VAg3Sc3Te8 [No. 166], P = 6 GPa / N12 / net spin moment 0.11 Bohr magnetons per atom
C29H23OP [No. 9], P = 2 GPa / HSE06+D3(BJ) (remark: doubtful: the cell isn't fully relaxed) / calculated minimum direct energy gap 4.468 eV
vanadium diselenide (VSe2) [No. 186] / LDA / N(E) within ~0.4 eV of EF 0.707 states/eV per atom / spin polarization near EF -8.17 % / largest on-site spin moment 0.499 μ_B
NbO [P4/nmm] / SevenNet-0 (machine-learned potential) / heat of formation -1.80 eV/atom; vs experiment: NbO (Pm-3m): formation enthalpy -406 kJ/mol, or -2.1 eV/atom (298 K)
YBaSe2Cl [No. 123] / r2SCAN / mean atomic volume 31.5 Å³ per atom
SnAuPd2 [No. 123] / r2SCAN / N(E) within ~0.2 eV of EF 0.595 states/eV per atom / average Fermi velocity 4.831 10⁵ m/s / G_VRH 33.93 GPa / Hill-averaged Young's modulus 94.83 GPa / elastic modulus C11 190.9 GPa / elastic modulus C12 127.3 GPa
MoSi3C4 [No. 25], Pm ordering / r2SCAN / mean atomic volume 11.0 Å³ per atom
MnCrF6 [No. 148] / PBEsol (remark: doubtful: the cell is unstable against strain in DFT) / elastic modulus C11 -7.34 GPa / elastic modulus C12 60.92 GPa / elastic modulus C13 29.45 GPa / elastic modulus C33 108.8 GPa / elastic modulus C44 -83.42 GPa
PtNp [No. 63], +3% (001) biaxial strain, out-of-plane dimension fixed / PBEsol (remark: without LO-TO splitting) / top zone-centre optical mode 109 cm⁻¹
Ba3Ti2O7 [Imm2] / MACE-MPA-0 (machine-learned potential) (remark: without LO-TO splitting) / top zone-centre optical mode 625 cm⁻¹
Al4Fe3Mn [No. 123] / MACE-MPA-0 (machine-learned potential) / bulk modulus B0 135 GPa
CsClF2 [R-3m] / PBEsol / calculated energy gap 3.50 eV
Pt7Ru2 [No. 162] / r2SCAN / mean atomic volume 14.9 Å³ per atom
PtRaCl6 [No. 166] / r2SCAN / mean atomic volume 26.7 Å³ per atom
Tl2GeSe3 [No. 2] / PBEsol / hole conductivity effective mass (directional harmonic mean) 0.546 m_e
Au5Mo [No. 65], fixed MoRh5 cell / PBEsol / net spin moment 0.13 Bohr magnetons per atom
MgZrO3 [R-3c] / HSE06 / ρ 4.536 g cm⁻³ / avg. NN distance rNN 1.978 Å / a-axis length 5.389 Å / c 14.28 Å / average Mg-site bond length (3 nearest neighbors) 1.949 Å
ScHf2N [No. 194], under biaxial strain of +3% in the (10-10) plane / PET-MAD-S 1.6 (machine-learned potential) / mean atomic volume 18.6 Å³ per atom
Be4CsP3 [No. 123] / PBEsol / hole conductivity effective mass (directional harmonic mean) 0.291 m_e / G_VRH 44.38 GPa / Hill-averaged Young's modulus 105.5 GPa / elastic modulus C11 153.5 GPa / elastic modulus C12 9.04 GPa
InMg7 [No. 187] / r2SCAN / calculated energy gap 0.00 eV
HfFe4Al8 [I4/mmm], at 2.5 GPa / LDA / net spin moment 0.31 Bohr magnetons per atom
Rb2LiInH6 [Fm-3m] / r2SCAN / bulk modulus B0 28 GPa
Rh2CrSe4 [No. 12], ↑↑↓ / PBEsol / largest on-site spin moment 2.623 μ_B / N(E) within ~0.4 eV of EF 0.530 states/eV per atom / spin polarization near EF 3.70 %
CoPd2Ti [No. 123], fixed HfPd2Co cell / SCAN+rVV10 (remark: doubtful) / net spin moment 0.21 Bohr magnetons per atom
NiCu2Co2 [No. 2], ordered, space group P-1, 61% unlike pairs / MACE-MPA-0 (machine-learned potential) / G_VRH 80.04 GPa / Hill-averaged Young's modulus 208.0 GPa / highest Γ-point phonon frequency of the simulation cell 257.3 cm⁻¹ / total energy with respect to the C2/m-ordered phase -11.03 meV per atom / ν_VRH 0.299 / longitudinal sound speed in the polycrystalline material 5.605 km s⁻¹
TlHoSe2 [No. 166] / PBEsol / heat of formation -1.30 eV/atom
ordered W0.25Mo0.75Se2 [No. 187] / evGW0@r2SCAN / calculated minimum direct energy gap 2.054 eV
Pb5HgS6 [C2/m] / HSE06 / effective mass of electrons 0.22 m_e
B2AsSb [No. 160] / PET-OMAD-S (machine-learned potential) / elastic modulus C44 74.14 GPa / ν_VRH 0.206 / empirically estimated Vickers hardness 12.55 GPa / longitudinal sound speed in the polycrystalline material 6.237 km s⁻¹ / polycrystalline transverse sound velocity 3.795 km s⁻¹ / Debye temperature derived from elastic moduli 498.5 K
Ni6TiGe6 [No. 191] / PBEsol / mean atomic volume 12.8 Å³ per atom
epsilon-InAu3 / HSE06 / calculated energy gap 0.00 eV
TlCu2Se2 [No. 139] / r2SCAN / mean atomic volume 21.3 Å³ per atom